Calculated properties

## rubidium calcium cobalt bromide RbCaCoBr5 (#15)
r2SCAN+U+rVV10 results
formation energy: -1.60 eV per atom

## sodium thallium vanadium bromide Na2TlVBr6 (#1)
r2SCAN+U+rVV10 results
mean electron effective mass: 5.10 electron masses

## holmium hexaboride (HoB6) (#221)
DFT-r2SCAN results
states at the Fermi level: 0.11 per eV per atom

## intermetallic MgPt7 (#225)
DFT-r2SCAN results
shear modulus: 73.0 GPa
Young's modulus: 199 GPa
Poisson ratio: 0.36
density: 19 g/cm³
hydrostatic bulk modulus: 241 GPa
universal anisotropy index: 0.23

## intermetallic Y3Zn2Al7 (#166)
DFT-r2SCAN results
interband ε2 (3 eV): 18
interband ε2 (5 eV): 6.7

## Rb3TeO4F (P-43m)
DFT-r2SCAN results
formation energy: -1.80 eV per atom

## intermetallic HfPd6In5 (#65)
DFT-r2SCAN results
plasma frequency: 4.36 eV
rms Fermi velocity: 6.23 ×10⁵ m/s
resistivity times mean free path: 17.7 ×10⁻¹⁶ Ω m²
lowest plasma frequency: 3.37 eV
highest plasma frequency: 5.26 eV
resistivity times mean free path along best axis: 12.9 ×10⁻¹⁶ Ω m²

## SrIrCuGe2 (I-4m2)
DFT-r2SCAN results
plasma frequency: 4.92 eV
rms Fermi velocity: 6.32 ×10⁵ m/s
resistivity times mean free path: 13.5 ×10⁻¹⁶ Ω m²
lowest plasma frequency: 4.76 eV
highest plasma frequency: 4.99 eV
resistivity times mean free path along best axis: 12.8 ×10⁻¹⁶ Ω m²

## Dy4N2Te3 (P21/c)
r2SCAN+rVV10 results
mean Bader basin volume (Dy): 17.0 Å³
mean Bader basin volume (N): 17.2 Å³
mean Bader basin volume (Te): 42.5 Å³

## PbAlBrCl4 (#12)
DFT-HSE06 results
calculated least direct gap: 4.83 eV
calculated band gap with spin-orbit coupling: 4.09 eV
calculated least direct gap with spin-orbit coupling: 4.13 eV

## C11H13N3O9Zn (P-1)
r2SCAN+rVV10 results
elastic constant (C11): 26.5 GPa
elastic constant (C12): 19.3 GPa
elastic constant (C13): 13.8 GPa
elastic constant (C22): 62.2 GPa
elastic constant (C23): 22.9 GPa
elastic constant (C33): 56.2 GPa

## RbTl2SF (#11)
r2SCAN+rVV10 results
hole mass (at 6° from a): 1.0 m_e
hole mass (along b): 1.7 m_e
hole mass (at 6° from the normal to the ab plane): 2.3 m_e

## Zr2MoO6 (P-1)
r2SCAN+U results
bulk modulus: 229 GPa

## barium lanthanum silicide BaLaSi2 (#63)
DFT-r2SCAN results
electrons per atom (filled shells, Si 3p): 3.1
band centre from the Fermi level (filled shells, Si 3p): -2.66 eV

## cesium strontium nickel fluoride Cs3SrNi2F9 (#164)
r2SCAN+U results
mean electron effective mass: 24.00 electron masses

## C19H16AuClN2 (#9)
r2SCAN+rVV10 results
nearest neighbours (H–C): 1.08 Å
nearest neighbours (C–C): 1.35 Å
nearest neighbours (N–C): 1.35 Å
nearest neighbours (Au–C): 1.98 Å
nearest neighbours (Au–Cl): 2.31 Å

## intermetallic NiRh2Zn (#119)
DFT-r2SCAN results
permittivity at 633 nm (ε1): -9.3
permittivity at 633 nm (ε2): 37

## CsNpSeS (#164)
r2SCAN+rVV10 results
magnetisation: 0.36 T

## C11H13CuN5O4 (P-1)
r2SCAN+rVV10 results
electrons per atom (filled shells, N 2p): 3.6
band centre from the valence band top (filled shells, N 2p): -4.64 eV
electrons per atom (filled shells, H 1s): 0.6
band centre from the valence band top (filled shells, H 1s): -5.88 eV

## Rb2Cd2Te2S (#12)
r2SCAN+rVV10 results
nearest neighbours (Cd–S): 2.48 Å
nearest neighbours (Cd–Te): 2.86 Å
nearest neighbours (Rb–S): 3.26 Å

## BiCrSe3 (P21/m)
r2SCAN+rVV10 results
energy above hull: 60 meV/atom
cohesive energy: 3.46 eV/atom
density: 6.61 g/cm³
formation energy with spin-orbit coupling: -0.535 eV/atom

## CmMnSbO (#129)
DFT-r2SCAN results
nearest neighbours (Cm–O): 2.35 Å
nearest neighbours (Mn–Sb): 2.71 Å

## intermetallic ZrNb2Al (#123)
DFT-r2SCAN results
interband ε2 (3 eV): 21
interband ε2 (5 eV): 6.5

## K2Bi2SnSe6 (P-31m)
r2SCAN+rVV10 results
hole mass (in the ab plane): 0.47 m_e
hole mass (along c): 14 m_e

## Y2Ti2Ge2C (I4/mmm)
DFT-r2SCAN results
absorption of a small sphere in water (400 to 700 nm): 14 μm²/μm³
absorption of a small sphere in water (700 to 1350 nm): 4.5 μm²/μm³

## yttrium ruthenium antimonide Y6RuSb2 (#189)
r2SCAN+rVV10 results
magnetisation: 0.048 T
spin polarisation at Fermi level: 43 %

## lanthanum rhodium sulfide LaRhS (#187)
DFT-r2SCAN results
field gradient Vzz (S): -8.05 ×10²¹ V/m²
field gradient's asymmetry (S): 0.00
quadrupole coupling size (S): 13.5 MHz
highest NQR line (S): 6.75 MHz

## Sr2CaBN3 (P4/mmm)
GW (G₀W₀@r2SCAN) results
calculated least direct gap: 2.03 eV
quasiparticle weight at valence top: 0.74
quasiparticle weight at conduction bottom: 0.81
calculated band gap with spin-orbit coupling: 2.01 eV
calculated least direct gap with spin-orbit coupling: 2.02 eV

## LiFeMoO4Cl (#11)
r2SCAN+U results
elastic constant (C11): 79.7 GPa
elastic constant (C12): 25.7 GPa
elastic constant (C13): 31.1 GPa
elastic constant (C22): 141 GPa
elastic constant (C23): 52.0 GPa
elastic constant (C33): 105 GPa

## iron rhodium oxide Fe3RhO (#221)
r2SCAN+SOC results
orbital moments (spins along a, Fe): 0.063 μB
orbital moments (spins along a, Rh): 0.072 μB

## intermetallic Nb2VIr9 (#123)
DFT-r2SCAN results
unscreened plasma energy of free electrons: 5.21 eV
least unscreened plasma energy over polarisations: 4.87 eV
sunlight absorbed by an opaque piece: 36 %
daylight through a 10 nm film: 9 %
width of hyperbolic range: 0.00 eV
mean interband ε2 from 800 to 2500 nm: 40

## Ca2LaSi4 (Immm)
DFT-r2SCAN results
reflectance (450 nm): 41 %
reflectance (550 nm): 33 %
reflectance (633 nm): 37 %
reflectance (650 nm): 39 %